DFT results

Within GGA-PBE, Ba3Ti3O8 (space group C2/m) (+1% uniaxial strain along [100]) is found to have an electronic density of states near the Fermi level (within about 0.4 eV) of 0.307 states/eV per atom, a spin polarization near the Fermi level of 44.70 %, a largest atomic spin magnetic moment of 0.501 Bohr magnetons, a strain energy of 0.801 meV per atom and an axial stress under uniaxial loading (tensile positive) of 1.796 GPa.
Ta2NbN3 (space group P3) was studied in MS2, where its electronic density of states near the Fermi level (within about 0.4 eV) equals 0.116 states/eV per atom.
the titanium molybdenum nitride Ti5MoN6 (space group C2/m) (uniaxial [001] strain of -3.6%, laterally clamped) was studied in GGA-PBEsol, where its electronic density of states near the Fermi level (within about 0.4 eV) equals 0.417 states/eV per atom, its strain energy equals 23.15 meV per atom and its axial stress under uniaxial loading (tensile positive) equals -22.54 GPa.
intermetallic Co3Pd (space group Imm2) (ISPIN = 1) was studied in GGA-PBEsol (remark: doubtful), where its electronic density of states near the Fermi level (within about 0.4 eV) equals 2.640 states/eV per atom.
Within GGA-PBEsol, Nb2Se3Te (space group P-6m2) (P3m1 order with 15% unlike pairs) (remark: doubtful) is found to have an electronic density of states near the Fermi level (within about 0.4 eV) of 0.732 states/eV per atom.
klockmannite CuSe (+2.4% (0001) biaxial strain, out-of-plane dimension fixed) was studied in GGA-PBEsol, where its electronic density of states near the Fermi level (within about 0.4 eV) equals 0.358 states/eV per atom.
intermetallic TaMn2 (space group P6_3/mmc) (-2% biaxial strain parallel to (10-10)) was studied in GGA-PBEsol, where its electronic density of states near the Fermi level (within about 0.4 eV) equals 1.388 states/eV per atom, its strain energy equals 12.63 meV per atom and its ⟨σ∥⟩ (tension positive) equals -8.306 GPa.
VMoGe4 (space group P21/m) (-2% uniaxial strain along [100]) was studied in GGA-PBEsol, where its electronic density of states near the Fermi level (within about 0.4 eV) equals 0.433 states/eV per atom, its strain energy equals 4.469 meV per atom and its axial stress under uniaxial loading (tensile positive) equals -4.577 GPa.
Within GGA-PBEsol, ordered W0.5Mo0.5Al5 (space group P312) (+1.5% uniaxial strain parallel to [1-100]) is found to have an electronic density of states near the Fermi level (within about 0.4 eV) of 0.186 states/eV per atom.
Within SCAN, ordered Hf0.25Zr0.5Ti0.25S2 (space group Pmm2) (remark: doubtful) is found to have an electronic density of states near the Fermi level (within about 0.4 eV) of 0.285 states/eV per atom and a spin polarization near the Fermi level of 24.25 %.
Within WC, hcp Sc (space group P63/mmc) is found to have an electronic density of states near the Fermi level (within about 0.4 eV) of 1.702 states/eV per atom.
the hafnium tungsten oxide Hf3WO8 (space group Pmmm) (+1% biaxial strain parallel to (001)) was studied in r²SCAN (remark: doubtful: the average over energy may be far from the value at the Fermi level itself, and can even change the other way), where its electronic density of states near the Fermi level (within about 0.4 eV) equals 0.402 states/eV per atom.
intermetallic Nb2CrCo3 (space group P6_3/mmc) was studied in rSCAN, where its electronic density of states near the Fermi level (within about 0.4 eV) equals 1.143 states/eV per atom.
Within SCAN, L12 Fe3Pd (space group Pm-3m) (spins ferromagnetic) is found to have an electronic density of states near the Fermi level (within about 0.4 eV) of 0.893 states/eV per atom, a spin polarization near the Fermi level of -72.47 % and a largest atomic spin magnetic moment of 3.017 Bohr magnetons.
HfTa3Si4 (space group Pmma) (at 6 GPa) was studied in LDA (VWN), where its electronic density of states near the Fermi level (within about 0.4 eV) equals 0.409 states/eV per atom.
Mo3NbS7Se (space group P3m1) was studied in PBE+D3(BJ), where its electronic density of states near the Fermi level (within about 0.4 eV) equals 0.197 states/eV per atom.